Calculated properties

antipolar orthorhombic HfO2 (Pbca) with 6.25% of the cations replaced by Sc and 3.12% of the anions by H, stress-free, one quasi-random Hf30Sc2O62H2 cell by r2SCAN+rVV10 => effective coordination number of H 3.0, mean bond length of H 2.176 Å
non-polar orthorhombic (Pbcn) HfO2 with N on 1.56% of the anion sites and H on 1.56% of the anion sites, stress-free, Hf32O62NH cell by r2SCAN+rVV10 => effective coordination number of H 2.9, mean bond length of H 2.200 Å
tetragonal (P42/nmc) HfO2:Al,H with Al at a cation-site fraction of 3.12% and H at an anion-site fraction of 1.56%, stress-free, one quasi-random Hf31AlO63H cell by r2SCAN+rVV10 (remark: the tetragonal cell is distorted, and is tetragonal only on average) => effective coordination number of H 2.1, mean bond length of H 2.063 Å